First-principles data

hybrid DFT (HSE06) run on CuGaTeS (Cc), -1% biaxial strain in the (001) plane finished: calculated band gap = 1.7 eV
hybrid DFT (HSE06) run on Hf4MoGe3 (I4/mcm) finished: density of states within about 0.4 eV of the Fermi level = 0.355 states/eV per atom
WC run on Mn2NiS4 (C2/m) (remark: not the ground state) finished: net magnetic moment = 0.3 μB/atom
PET-OMat-S (machine-learned potential) run on Al2NiIr2CoHf2 (P-4m2) finished: volume = 15 Å³/atom
rev-vdW-DF2 run on LaLuCl2Br4 (C2) finished: formation energy = -2.3 eV/atom
DFT (r2SCAN) run on Ca2MgAuN (P4/mmm) finished: volume = 20 Å³/atom
DFT-PBEsol run on AuSb3O6 (P2/m), pressurized to 15 GPa finished: hole mass (harmonic mean over directions) = 1.833 m_e
rev-vdW-DF2 run on LuYCl2Br4 (C2), ε_biax = -0.75% in the (001) plane finished: energy relative to the unstrained cell = 0.599 meV/atom, mean in-plane stress, positive in tension = -0.312 GPa
MVS run on CdSe (cadmium(II) selenide) (R-3m) finished: mean electron effective mass = 0.21 m_e; vs experimental value: CdSe (wurtzite, P63mc): electron mass 0.13 m_e (300 K)
DFT (r2SCAN) run on Ga4Pd2Sc3 (P-6) finished: calculated band gap = 0.0 eV
MACE-MPA-0 (machine-learned potential) run on CdZn6Te7 (R3m) finished: volume = 31 Å³/atom
hybrid DFT (HSE06) run on VNbHf2N4 (Cm) finished: calculated band gap = 0.0 eV